cesium indium plutonium oxide Cs2InPu3O12 (C2/m, monoclinic) by r2SCAN+U -> electric field gradient V_zz at Cs 0.43 ×10²¹ V/m², EFG asymmetry (Cs) 0.76, Cs NQCC (absolute value) 0.036 MHz, highest zero-field quadrupole resonance frequency of the Cs nuclei 0.007 MHz, electric field gradient V_zz at In 6.04 ×10²¹ V/m², EFG asymmetry (In) 0.23
barium strontium bismuth phosphide Ba2Sr5Bi3P2 (I4/mmm, tetragonal) by r2SCAN+rVV10 -> electric field gradient V_zz at Ba -15.5 ×10²¹ V/m², EFG asymmetry (Ba) 0.00, Ba NQCC (absolute value) 88.5 MHz, highest zero-field quadrupole resonance frequency of the Ba nuclei 44.3 MHz, electric field gradient V_zz at P 1.18 ×10²¹ V/m², EFG asymmetry (P) 0.00
La2Au4Zn3In (P-4m2) by DFT (r2SCAN) -> electric field gradient V_zz at La 5.37 ×10²¹ V/m², EFG asymmetry (La) 0.14, La NQCC (absolute value) 26.8 MHz, highest zero-field quadrupole resonance frequency of the La nuclei 5.72 MHz, electric field gradient V_zz at In -4.83 ×10²¹ V/m², EFG asymmetry (In) 0.00
ScAu5 (Cmmm) by DFT (r2SCAN) -> electric field gradient V_zz at Sc -0.27 ×10²¹ V/m², EFG asymmetry (Sc) 0.56, Sc NQCC (absolute value) 1.42 MHz, highest zero-field quadrupole resonance frequency of the Sc nuclei 0.294 MHz
tantalum niobium selenide Ta2NbSe6 (C2/m, monoclinic) by r2SCAN+rVV10 -> electric field gradient V_zz at Ta -14.7 ×10²¹ V/m², EFG asymmetry (Ta) 0.11, Ta NQCC (absolute value) 1127 MHz, highest zero-field quadrupole resonance frequency of the Ta nuclei 241 MHz, electric field gradient V_zz at Nb -6.32 ×10²¹ V/m², EFG asymmetry (Nb) 0.70
intermetallic ScTiRu2 (P4/mmm, tetragonal) by DFT (r2SCAN) -> electric field gradient V_zz at Sc -0.31 ×10²¹ V/m², EFG asymmetry (Sc) 0.00, Sc NQCC (absolute value) 1.67 MHz, highest zero-field quadrupole resonance frequency of the Sc nuclei 0.358 MHz, electric field gradient V_zz at Ti 0.16 ×10²¹ V/m², EFG asymmetry (Ti) 0.00
intermetallic ZrNiAu (I4mm, tetragonal) by DFT (r2SCAN) -> electric field gradient V_zz at Zr 0.63 ×10²¹ V/m², EFG asymmetry (Zr) 0.00, Zr NQCC (absolute value) 2.67 MHz, highest zero-field quadrupole resonance frequency of the Zr nuclei 0.802 MHz, electric field gradient V_zz at Ni -3.13 ×10²¹ V/m², EFG asymmetry (Ni) 0.00
intermetallic FeCo3 (P2/m, monoclinic) by DFT (r2SCAN) -> electric field gradient V_zz at Fe -1.24 ×10²¹ V/m², EFG asymmetry (Fe) 0.42
C4H6HgN8S2 (P21/c, monoclinic) by r2SCAN+rVV10 -> electric field gradient V_zz at S -20.8 ×10²¹ V/m², EFG asymmetry (S) 0.88, S NQCC (absolute value) 35.0 MHz, highest zero-field quadrupole resonance frequency of the S nuclei 19.6 MHz
intermetallic ZrPt9Sn2 (P4/mmm, tetragonal) by DFT (r2SCAN) -> electric field gradient V_zz at Zr 0.12 ×10²¹ V/m², EFG asymmetry (Zr) 0.00, Zr NQCC (absolute value) 0.518 MHz, highest zero-field quadrupole resonance frequency of the Zr nuclei 0.155 MHz, electric field gradient V_zz at Sn 1.20 ×10²¹ V/m², EFG asymmetry (Sn) 0.00
ZnSnAs2 (zinc tin diarsenide) (P-4m2, tetragonal) by r2SCAN+rVV10 -> electric field gradient V_zz at As -17.1 ×10²¹ V/m², EFG asymmetry (As) 0.57, As NQCC (absolute value) 128 MHz, highest zero-field quadrupole resonance frequency of the As nuclei 67.6 MHz
intermetallic SrCaPd (P21/c, monoclinic) by DFT (r2SCAN) -> electric field gradient V_zz at Sr -6.00 ×10²¹ V/m², EFG asymmetry (Sr) 0.47, Sr NQCC (absolute value) 44.2 MHz, highest zero-field quadrupole resonance frequency of the Sr nuclei 7.24 MHz, electric field gradient V_zz at Ca 2.54 ×10²¹ V/m², EFG asymmetry (Ca) 0.42
intermetallic Y3Fe8Al (R3m, rhombohedral) by DFT (r2SCAN) -> electric field gradient V_zz at Al 0.04 ×10²¹ V/m², EFG asymmetry (Al) 0.00, Al NQCC (absolute value) 0.150 MHz, highest zero-field quadrupole resonance frequency of the Al nuclei 0.045 MHz
intermetallic Ti2AuIn (P4/mmm, tetragonal) by DFT (r2SCAN) -> electric field gradient V_zz at Ti -1.46 ×10²¹ V/m², EFG asymmetry (Ti) 0.61, Ti NQCC (absolute value) 8.70 MHz, highest zero-field quadrupole resonance frequency of the Ti nuclei 1.79 MHz, electric field gradient V_zz at In -14.1 ×10²¹ V/m², EFG asymmetry (In) 0.00
intermetallic SrFe2Sn2 (Pmmn, orthorhombic) by DFT (r2SCAN) -> electric field gradient V_zz at Sr -1.83 ×10²¹ V/m², EFG asymmetry (Sr) 0.35, Sr NQCC (absolute value) 13.5 MHz, highest zero-field quadrupole resonance frequency of the Sr nuclei 2.22 MHz, electric field gradient V_zz at Fe 4.40 ×10²¹ V/m², EFG asymmetry (Fe) 0.52
intermetallic Cu6ZnGa2 (C2/m, monoclinic) by DFT (r2SCAN) -> electric field gradient V_zz at Zn 1.49 ×10²¹ V/m², EFG asymmetry (Zn) 0.18, Zn NQCC (absolute value) 4.41 MHz, highest zero-field quadrupole resonance frequency of the Zn nuclei 1.31 MHz, electric field gradient V_zz at Ga -0.83 ×10²¹ V/m², EFG asymmetry (Ga) 0.91
intermetallic LaIrPtIn5 (Imm2, orthorhombic) by DFT (r2SCAN) -> electric field gradient V_zz at La 19.0 ×10²¹ V/m², EFG asymmetry (La) 0.34, La NQCC (absolute value) 94.5 MHz, highest zero-field quadrupole resonance frequency of the La nuclei 20.0 MHz
yttrium palladium silicide YPd4Si2 (P42/mnm, tetragonal) by DFT (r2SCAN) -> electric field gradient V_zz at Si -0.67 ×10²¹ V/m², EFG asymmetry (Si) 0.13
intermetallic CaIn4 (C2/m, monoclinic) by DFT (r2SCAN) -> electric field gradient V_zz at Ca 1.18 ×10²¹ V/m², EFG asymmetry (Ca) 0.61, Ca NQCC (absolute value) 1.17 MHz, highest zero-field quadrupole resonance frequency of the Ca nuclei 0.240 MHz
intermetallic Ti3CrRu4 (P4/mmm, tetragonal) by DFT (r2SCAN) -> electric field gradient V_zz at Cr 1.77 ×10²¹ V/m², EFG asymmetry (Cr) 0.24, Cr NQCC (absolute value) 6.44 MHz, highest zero-field quadrupole resonance frequency of the Cr nuclei 3.25 MHz
La4NiRh2 (Fdd2) by DFT (r2SCAN) -> electric field gradient V_zz at Ni -2.59 ×10²¹ V/m², EFG asymmetry (Ni) 0.69, Ni NQCC (absolute value) 10.1 MHz, highest zero-field quadrupole resonance frequency of the Ni nuclei 5.46 MHz, electric field gradient V_zz at Rh -5.63 ×10²¹ V/m², EFG asymmetry (Rh) 0.50
Mg3Rh4Sn (P4/mmm) by DFT (r2SCAN) -> electric field gradient V_zz at Rh 1.35 ×10²¹ V/m², EFG asymmetry (Rh) 0.52, electric field gradient V_zz at Sn 1.34 ×10²¹ V/m², EFG asymmetry (Sn) 0.00
intermetallic HoCr2Al20 (Fd-3m, cubic) by DFT (r2SCAN) -> electric field gradient V_zz at Ho 0.00 ×10²¹ V/m², electric field gradient V_zz at Cr -1.83 ×10²¹ V/m², EFG asymmetry (Cr) 0.00, Cr NQCC (absolute value) 6.65 MHz, highest zero-field quadrupole resonance frequency of the Cr nuclei 3.32 MHz
intermetallic Sr2Pd3AuGa4 (P-4m2, tetragonal) by DFT (r2SCAN) -> electric field gradient V_zz at Sr 0.93 ×10²¹ V/m², EFG asymmetry (Sr) 0.58, Sr NQCC (absolute value) 6.88 MHz, highest zero-field quadrupole resonance frequency of the Sr nuclei 1.11 MHz